Simulation summary

Within HSE06 on r²SCAN geometries, an In atom (bonded to 4 O and 1 H; to 4 O without the defect; 1.98 Å from the defect) at interstitial H (charge -1; as H on metal; nearest metals Zn at 1.7 Å, In at 2.0 Å, Ga at 2.9 Å, Zn at 2.9 Å and Zn at 3.2 Å) in amorphous In-Ga-Zn-O (In:Ga:Zn = 3:1:2) (remark: such values missed their lab check, which had only other elements; a learned potential made the glass; usually not the lowest form at this charge) is found to have a nuclear quadrupole interaction constant C_Q(¹¹⁵In) of -215 MHz.
Within G0W0@r²SCAN + r²SCAN relaxation energies, the Sb$_{Mg}$ defect in rutile MgF$_{2}$ (remark: the host's gap may be too narrow; not converged with the cell's size; not checked against measurements) is found to have a (0/+1) CTL above the VBM of 8.46 eV, a (−1/0) CTL above the VBM of 9.72 eV and a (−2/−1) CTL above the VBM of 10.58 eV.
An unsupported (111) film with a thickness of 1.87 nm, made of CoAl (Pm$\bar{3}$m, #221) (23-layer slab, Al-terminated on both sides) was studied in PBEsol (remark: this method missed its lab check on elements' work functions), where its workfunction ϕ equals 4.63 eV.
The Si$_{P}$ defect in InP (charge -1, atom: Si with 4 In at 2.53 Å, part of the defect) was studied in r2SCAN, where its net Bader charge on Si in the ground state equals -0.34 e.